A neutral missing strontium atom (v_Sr) in Pt3 Sn1 Sr2 (#166) (24-atom supercell, referenced to the pure elements) was studied in DFT (PBEsol), where its formation enthalpy equals 1.78 eV. Neutral scandium on the gallium site (Sc_Ga) in Ga1 Rh4 Sc2 Zn1 (#123) (32-atom supercell, referenced to the pure elements) was studied in BEEF-vdW (remark: doubtful: it includes the strain energy of another functional's geometry), where its formation enthalpy equals 0.11 eV. Within DFT-LDA, the neutral gallium self-interstitial (Ga_i) in Ag1 Au4 Ca2 Ga3 (#115) (30-atom supercell, referenced to the pure elements) (remark: doubtful: it includes the strain energy of another functional's geometry) is found to have a formation enthalpy of 0.25 eV. A neutral O interstitial in Ti5TaC5 (P-1) (33-atom cell, from the pure elements) was studied in DFT (PBEsol), where its formation enthalpy equals -5.59 eV. Within PET-OMAD-S (machine-learned potential), a neutral Cu vacancy (4-fold site) in Ti3Cu3S8 (R-3m) (28-atom cell, from the pure elements) is found to have a formation enthalpy of 1.01 eV. A neutral missing strontium atom (v_Sr) in In5 Sr1 (#191) (36-atom host supercell, Sr-rich regime) was studied in r2SCAN meta-GGA (remark: doubtful), where its formation enthalpy equals 2.14 eV. Within DFT-LDA, a neutral missing magnesium atom (v_Mg) (next to 4 Ag and 10 Mg) in Ag2 Ga1 Mg6 (#164) (36-atom supercell, referenced to the pure elements) (remark: doubtful: it includes the strain energy of another functional's geometry) is found to have a formation enthalpy of 0.20 eV. Within DFT (PBEsol), a neutral missing zirconium atom (v_Zr) in Cu1 Rh2 Zr1 (#123) (32-atom supercell, referenced to the pure elements) is found to have a formation enthalpy of 5.38 eV. A neutral carbon interstitial defect (C_i) in Ag7 Sn1 (#225) (32-atom host supercell, Ag-rich regime) was studied in DFT (PBEsol), where its formation enthalpy equals 3.96 eV. Within BEEF-vdW, a neutral Y vacancy (site 2 of 2) in Y3VPd12 (P4/mmm) (32-atom cell, from the pure elements) (remark: doubtful: it includes the strain energy of another functional's geometry) is found to have a formation enthalpy of 4.56 eV. Within AM05, neutral antimony on the sodium site (Sb_Na) in Cs1 Na2 Sb1 Se4 (#121) (32-atom supercell, referenced to the pure elements) (remark: doubtful: it includes the strain energy of another functional's geometry) is found to have a formation enthalpy of 2.96 eV. Within DFT (PBEsol), a neutral missing nitrogen atom (v_N) (site 4 of 4) in Hf1 N7 Zr6 (#12) (28-atom supercell, referenced to the pure elements) is found to have a formation enthalpy of 3.41 eV. Within r2SCAN+rVV10, a neutral missing nickel atom (v_Ni) (5-fold site) in Ni2 Sb2 Sr1 (#129) (30-atom supercell, referenced to the pure elements) (remark: doubtful: it includes the strain energy of another functional's geometry) is found to have a formation enthalpy of 0.39 eV. A neutral In-on-Rh antisite in RhIn6 (P4/mmm) (28-atom cell, Rh-rich) was studied in SevenNet-l3i5 (machine-learned potential) (remark: doubtful: it relaxed to a cell whose proportions differ from the given one's by over 8%), where its formation enthalpy equals 1.77 eV. Within PET-OMat-S (machine-learned potential), a neutral missing silicon atom (v_Si) in Co3 Si1 (#221) (32-atom host supercell, Co-rich regime) is found to have a formation enthalpy of 2.46 eV. Within r2SCAN meta-GGA, a neutral Ni vacancy in Sr4NiO6 (R-3c) (44-atom cell, from the pure elements) (remark: doubtful) is found to have a formation enthalpy of 6.96 eV.